DFT results

* 4H-SiC(0001), with one H on each top Si atom, after adsorbing 3.1 HCl per nm², reaction HCl(g) → HCl(surface, split or whole), lateral cell area of 0.98 nm²: r²SCAN+rVV10 (remark: this method missed its lab check on metals; a rebuilt layer, which a real surface needn't reach; on the hexagonally stacked one of this polytype's two terraces) avg. reaction energy, zero to current coverage -0.54 eV, mean reaction energy between 2.0 nm⁻² and this coverage -0.42 eV
* amorphous Al2O3 on bixbyite In2O3(001), model's only O atom bonded to three Al and one In in the amorphous Al2O3 in a stack: PBEsol on HSE06 geometries (remark: atoms' shifts narrowly missed their lab check; one small model of the interface; includes this model's interface dipole) initial-state O 1s binding-energy shift (relative to the mean line inside the bixbyite In2O3) -0.35 eV
* O interstitial in amorphous In-Ga-O (In:Ga = 1:5), at a site where it rests at charge 0 as a peroxide ion, with O bonded to Ga at 1.94 Å, Ga at 1.95 Å, and O bonded to Ga at 1.94 Å, Fermi level at the conduction band minimum, against ½O2: HISS (remark: a learned potential made the glass; not checked against measurements, and a related check on crystals missed; a single hole may be bound too weakly; one site in one model) ΔE_f (charge -1) 0.12 eV
* Si dangling bond with two Ge back bonds and one Si back bond near the interface between a HfO2/SiO2 stack and Si0.75Ge0.25(001) strained to the Si lattice constant, 0.6 Å into the Si0.75Ge0.25 from interface 4, the lower (001) face of Si0.75Ge0.25 against SiO2, total charge +1, reaction: Si-H + H in a bond of the channel → bare Si + H2: HISS + transition-state theory with a kT/h prefactor (remark: one path at one site in one model; an end point may not be fully relaxed; the path dips below its end; the same calculation in HSE06 missed its lab check) log10 k_−1 (k_−1 in s⁻¹, reverse step, ZPE-corrected) at 125 °C 10.4, log10 k_−1 (k_−1 in s⁻¹, reverse step, ZPE-corrected) at 400 °C 11.6
* aqueous conversion of [Ni(OH)(H2O)5]⁺ (octahedral, triplet) to [Ni(OH)(H2O)4]⁺ (square pyramidal, triplet), balanced with H2O(l): PBE0-D3(BJ)/SMD//B3LYP-D4 with no outer waters (remark: not checked against measurements) Gibbs energy change under standard-state conditions at 25 °C 16.4 kJ mol⁻¹
* bare α-Al2O3(0001) slab, ordered monolayer of the amine C12H27N (R-NH2 → RNH2*, R = dodecyl), coverage 2.56 molecules nm⁻², 1 per surface cell: optB88-vdW on rev-vdW-DF2 geometries (remark: not checked against measurements) reaction energy per molecule relative to the uncoated surface and gas-phase molecules (negative = favorable) -3.19 eV
* InSb, titanium interstitial: r²SCAN+rVV10 net atomic charge of Ti from Bader analysis, defect charge state +3 1.27 e, net atomic charge of Ti from Bader analysis, defect charge state +2 1.16 e, net atomic charge of Ti from Bader analysis, defect charge state +1 0.99 e
* H2S over Ru(0001) partly covered by a (2×2) O adlayer of one-quarter monolayer in hcp threefold hollows, adsorbed without dissociation, 0.99/nm²: rev-vdW-DF2 shortest interfacial S-Ru bond, adsorbate S to substrate Ru 2.40 angstrom
* substitutional F at the O site in a-InGaZnO with In:Ga:Zn = 2:3:1, charge -1, as a fluoride ion, with two electrons trapped near it, with F bonded to In at 2.14 Å, In at 2.27 Å: r2SCAN meta-GGA (remark: a learned potential made the glass; in a larger cell the conduction band may take its electrons) harmonic wavenumber of the highest localised defect vibration (host immobilised) 378 cm^-1, Bader charge on that F atom -0.81 e
* 7 at.% F-doped silica glass (SiOF) modeled as Si36F8O68, reaction Si-F + HCl → Si-Cl + HF of one molecule with one Si-F bond, one 1.58 Å bond selected for low TS energy, d(Si–F) = 1.58 Å and d(Si–O) = 1.60, 1.61, 1.61 Å at the attacked Si, leaving F bonded to 1 Si: transition-state theory on r²SCAN+rVV10 (remark: not checked against measurements; the glass is a bond-switching model; no tunnelling or back reaction) log10 of the pre-exponential factor in s⁻¹ at 25 °C, including the zero-point contribution 13.1, common logarithm of the rate constant in s⁻¹ at T = 400 °C, given a molecule neighboring the bond 0.1, log10 of the number of reactions per bond per second at 400 °C when equilibrated with the gas at 1 bar -5.0, log10 of the pre-exponential factor in s⁻¹ at 400 °C, including the zero-point contribution 12.4, common logarithm of the rate constant in s⁻¹ at T = 900 °C, given a molecule neighboring the bond 5.1, log10 of the number of reactions per bond per second at 900 °C when equilibrated with the gas at 1 bar -0.5
* aqueous conversion of [Sc(NH3)(H2O)7]³⁺ (square antiprismatic, singlet) to [Sc(NH3)(H2O)5]³⁺ (octahedral, singlet), balanced with H2O(l): PBE0-D3(BJ)/SMD//B3LYP-D4 with no outer waters (remark: not checked against measurements) Gibbs energy change under standard-state conditions at 25 °C -17.0 kJ mol⁻¹
* antiparallel bilayer of WS2 in AbA BaB stacking, stacking sequence read from the bottom up, capital letters denote anions: HSE06 on r²SCAN+rVV10 geometries (remark: not checked against measurements) valence band edge E_v at the zone centre relative to the vacuum above the top surface -5.750 eV, layer 1 contribution to the VBM (layers counted from the bottom) 50 %, layer 2 contribution to the VBM (layers counted from the bottom) 50 %, E_CBM at K w.r.t. the vacuum above the top surface -3.804 eV, projected weight of the lowest-energy conduction band state on layer 1 from the bottom 50 %, projected weight of the lowest-energy conduction band state on layer 2 from the bottom 50 %